Formula	System	Functional	Remark	Zero-point correction to the forward barrier (with hydrogen) [eV]	Zero-point correction to the forward barrier (with deuterium) [eV]	Zero-point correction to the reverse barrier (with hydrogen) [eV]	Zero-point correction to the reverse barrier (with deuterium) [eV]	Zero-point correction to the reaction energy (with hydrogen) [eV]	Zero-point correction to the reaction energy (with deuterium) [eV]
O-vacancy defect near the interface of an amorphous SiO2 film on amorphous InGaZnO4 (model #2)	1.8 Å into the amorphous SiO2 from interface 1, total charge +1, reaction: among the atoms of Si-H-Si, a step that breaks In-O, In-O, Zn-O, O-Si and Si-H and forms In-O, In-O, Si-Si and O-H	r2SCAN	one path at one site in one model; a more direct path may be much lower; more than one step, with one saddle converged; the products have a lower arrangement; only H's modes are counted; not checked against measurements	-0.087	-0.062	-0.157	-0.111	0.070	0.049